Simulation summary

According to DFT (r2SCAN), Si on Hf's site next to Si on Hf's site in monoclinic HfO2 (P21/c) (in its lowest form at each charge) (remark: not checked against measurements) has a lowest principal elastic dipole moment at charge 0 (positive sign: defect expands the lattice) of -14.9 eV, a median of the three elastic dipole tensor eigenvalues for the defect with charge 0 (positive when the crystal tends to expand) of -9.4 eV and a largest eigenvalue of the defect force-dipole tensor at charge 0 (positive when the defect expands the lattice) of 4.2 eV. At the DFT (r2SCAN) level, In-doped α-Ga2O3 (R-3c) with 3.12% of the Ga sites substituted (1.3×10²¹ cm⁻³) (regularly spaced neutral dopants, constrained to the pristine r2SCAN cell, no SO coupling) (remark: not checked against measurements) shows a M_rms·V_cell for dopant scattering of electrons (q = 0.70 Å⁻¹, states 1.31 eV from Ec) of 11 eV Å³. According to HISS, interstitial H near the interface of SiO2 on the polar faces of Al0.25Ga0.75N (1.5 Å into the amorphous SiO2 from interface 1, the metal face, (0001), of Al0.25Ga0.75N against SiO2, bonded to 1 N at charge +1, bonded to 1 Al at charge -1) (remark: one site in one model; a metastable level in HSE06; the H stays a proton, with its electrons on the stack's own atoms; its depth differs with its charge; the same calculation in HSE06 missed its lab check) has an Et − Ev (+1/0), Al0.25Ga0.75N of 4.06 eV. According to r2SCAN+rVV10, the reaction HF(g) → HF(surface, split or whole) on fluorinated alpha-Al2O3(0001) with 15.3 bridging F/nm², following adsorption of 4.4 HF/nm² (surface area of 1.37 nm² per cell) (remark: not checked against measurements; a rebuilt layer, which a real surface needn't reach) has a mean differential reaction energy over the range from zero to this coverage of -0.82 eV and an interval-averaged reaction energy (coverage from 2.9/nm² to the current coverage) of -0.97 eV. At the harmonic transition-state theory on r2SCAN+rVV10//rev-vdW-DF2 level, the surface reaction N2(ad) → 2 N(ad) on Ir(111) with coadsorbed NH (7.8 nm⁻²) (in-plane cell area 1.03 nm²) (remark: the same calculation in rev-vdW-DF2 missed its lab check on clean surfaces' barriers; the layer has a lower arrangement that the search missed; the layer rearranges into a higher form than its reference, and a lower one may exist) shows a log10(k_rev/s⁻¹) at 300 °C, per site at unit coverages of -4.5 and a log10 of the probability of reaction per impinging gas molecule at 300 °C, provided the layer does not block it of -30.4. According to G0W0@ωB97X-D3(BJ)//ωB97X-D3(BJ), gaseous HfCl2(NEtMe) (name: dichloro(ethylmethylamido)hafnium) (remark: not checked against measurements) has an ionization energy of occupied level 13, counted from the highest, degenerate levels grouped of 15.8 eV, an ionization energy of occupied level 14, counted from the highest, degenerate levels grouped of 16.1 eV, an ionization energy of occupied level 15, counted from the highest, degenerate levels grouped of 16.4 eV, an ionization energy of occupied level 16, counted from the highest, degenerate levels grouped of 19.9 eV, an ionization energy of occupied level 17, counted from the highest, degenerate levels grouped of 21.9 eV and an ionization energy of occupied level 18, counted from the highest, degenerate levels grouped of 24.2 eV. According to HSE06 ΔSCF on r2SCAN+rVV10 geometries, a surface Ga atom (bonded to 3 O, and to N of the adsorbate; 0.1 Å below the adsorbate-free surface's top heavy atom) beside intact adsorbed pyridine on bare (010)-oriented β-Ga2O3 surface (surface concentration Γ = 0.73 nm⁻²) (remark: its lab check passed, but had no case like this; the surface is metastable, as it has a lower form; its calibration, in a metal, may not carry over) has a Ga 2p3/2 core-level binding energy (CLBE, from the surface's pre-adsorption vacuum level, aligned to one measured peak) of 1123.08 eV. According to DFT (LDA), Pca2₁ ZrO2 with La on 6.25% and Ta on 6.25% of the cation sites ((001) layer under equibiaxial strain of +2%, one Zr28La2Ta2O64 special quasi-random cell, domain-wall-free switching through Pbcm with oxygen displaced across the cation layers) (remark: the same calculation in r2SCAN+rVV10 missed its lab check; real films switch at far lower fields) has an Ec,int from the path's maximum slope, forward direction of 13.4 MV/cm and a backward intrinsic coercive field (maximum-slope estimate from the switching path) of 13.7 MV/cm. At the r2SCAN+rVV10 level, the reaction Zn-O + NH3 → Zn-NH2 + H-O of one molecule with one Zn-O bond in amorphous InGaZnO4 (at one 1.97 Å bond picked for a low transition state, with the attacked Zn bonded to 5 O, and the leaving O to 2 Zn, 1 Ga and 1 In at angles of 91°, 104° and 148° to the bond) (remark: barely checked against measurements; a learned potential made the glass; other bonds change too; probably about 0.2 eV too low, to judge by coupled cluster on molecules; the search is unsure in glasses with a metal; the attacked bond doesn't fully break; includes a lasting rearrangement of the glass; a higher saddle may lie on the way) shows a saddle-point energy (isolated molecule + pristine glass taken as zero) of -0.07 eV. According to DFT (r2SCAN), an In atom (bonded to 6 O; to 5 O without the defect; 3.71 Å from the defect) at an O vacancy with one H 3.4 Å away (charge -1; as H on metal; the missing O was bonded to 3 In and 1 Zn; the metals nearest to the vacant site are In at 1.7 Å, In at 2.0 Å, In at 2.4 Å, In at 2.5 Å and Zn at 3.7 Å) in amorphous indium zinc oxide with an atomic In:Zn ratio of 5:1 (remark: not checked against measurements; a learned potential made the glass; the structure isn't a minimum in HSE06; it may ionize in a larger cell; metals trap two of the electrons, and in HSE06 such forms are almost never as stable as charge +1; without the cell's charged background, about 0.2 eV higher per unit of positive charge; with the core hole its sign may differ) has an initial-state In 1s core-level binding energy shift relative to the In average in the defect-free film of -0.43 eV and a change in the atom's initial-state In 1s binding energy on introducing the defect of -0.20 eV. At the ωB97M(2) with measured sublimation enthalpies and rev-vdW-DF2's formation energy of the solid level, the reaction TiBr4(g) + 3 SiH3CH3(g) → TiSi(s) + 2 SiBr2(g) + 3 H2(g) + 3 CH4(g) (remark: the same calculation in ωB97M-V missed its lab check) shows an enthalpy of reaction at 298 K of 1.98 eV. According to harmonic transition-state theory on optB88-vdW//rev-vdW-DF2, the reaction Rh(C2H4)2(Cp)* + O* → Rh(cyclo[CCHCHCHCH])(C2H4)2* + OH* on Rh(100) (remark: the same calculation in rev-vdW-DF2 missed its lab check on barriers; an adsorbate's ring lies on the surface, and has nearly left its metal) has a log10 of the forward rate coefficient in s⁻¹ per surface site at 200 °C, for unit coverages of the reactants of 1.5, a log10 of the forward rate coefficient in s⁻¹ per surface site at 300 °C, for unit coverages of the reactants of 3.3, a log10 of the forward rate coefficient in s⁻¹ per surface site at 400 °C, for unit coverages of the reactants of 4.6 and a log10(k_rev/s⁻¹) at 300 °C, per site at unit coverages of -2.6. According to HSE06 on r2SCAN geometries, a Zn atom (bonded to 4 O and 1 H; to 4 O without the defect; 1.30 Å from the defect) at an O vacancy holding one H (charge -1; as H on metal; the missing O was bonded to 1 Ga and 2 Zn; nearest metals Zn at 1.3 Å, Zn at 2.0 Å, Ga at 2.7 Å, Ga at 3.2 Å and Ga at 3.4 Å) in amorphous gallium zinc oxide with an atomic Ga:Zn ratio of 1:2 (remark: such values missed their lab check; a learned potential made the glass; metals trap two of the electrons, and in HSE06 such forms are almost never as stable as charge +1) has a zinc-67 quadrupolar coupling C_Q of -8.6 MHz. At the PBEsol on r2SCAN geometries level, an excess Ga atom in non-crystalline Ta40W35Si25 (initially placed in the largest voids and relaxed, averaged over sites) (remark: the same calculation in r2SCAN missed its lab check; a learned potential made the glass; other atoms move most in some hops; some hops don't start from their lowest state; the glass settled further at some sites; single hops understate the barrier to diffusion) shows a lowest single-hop migration barrier of 1.21 eV. According to optB88-vdW//rev-vdW-DF2, the reaction Ru(dmbd)(CO)3* → Ru(CH3C(CH)C(CH2)CH3)(CO)3* + H* on Ru(10-15) precovered with 5.9 O per nm² (1.69 nm² cell, dmbd: 2,3-dimethylbutadiene) (remark: the same calculation in rev-vdW-DF2 missed its lab check on clean surfaces' barriers; the search may have missed a lower arrangement of the layer) has an activation energy from the adsorbed reactant of 1.41 eV and an apparent activation energy relative to the gas-phase reactant of -1.71 eV. At the r2SCAN+rVV10 level, Pbca Hf0.5Zr0.5O2 doped with 6.25% Si on the cation sublattice plus 1.56% uncompensated vacancies on the O sublattice (σ = 0, single SQS configuration, Hf15Zr15Si2O63) (remark: not checked against measurements) shows a shortest edge length of the pseudo-cubic unit cell of 4.996 angstrom, an intermediate pseudo-cubic cell parameter of 5.052 angstrom and a pseudocubic long-axis length of 5.196 angstrom.